Calculated properties

We ran DFT-PBE on ordered NiGe0.5Si0.5 in P21/m, No. 11 and found that its cell parameter a is 5.296 Å, its unit-cell parameter b is 3.401 Å, its c-axis length is 5.770 Å, its mass per unit volume is 6.970 g cm⁻³, its mean nearest-neighbour distance is 2.317 Å and its lattice parameter β (conventional cell) is 90.08 °.
We ran DFT-PBE on Nb2CN in P4/nmm and found that its calculated bandgap energy is 0.0 eV.
When the calcium magnesium antimonide CaMg2Sb2 in P-3m1, No. 164 is calculated with HSE06@PBE, the calculated bandgap energy is 1.5 eV.
When potassium hexachlorotellurate in Fm-3m, No. 225 is calculated with DFT-HSE06, the calculated bandgap energy is 3.1 eV.